DFT results

Task: estimate the r²SCAN result for Ti3C2As [P63/mmc].
Answer: formation enthalpy -1.0 eV atom⁻¹

Q: What does r²SCAN give for Ce<sub>2</sub>Ni<sub>3</sub>Ga<sub>5</sub> [Ibam]?
A: The formation enthalpy is -0.6 eV atom⁻¹.

Task: estimate the r²SCAN result for post-spinel NaV<sub>2</sub>O<sub>4</sub>.
Answer: calculated density 4.50 g cm⁻³, E<sub>compound</sub> − E<sub>competing</sub> phases -20 meV atom⁻¹, crystal binding energy relative to isolated atoms 5.68 eV atom⁻¹ and density of states at the Fermi level 0.30 per eV per atom

Q: What does G0W0 from r2SCAN give for Ba<sub>2</sub>SiTe<sub>4</sub> [P2<sub>1</sub>/m]?
A: The calculated G₀W₀ quasiparticle band gap is 2.32 eV.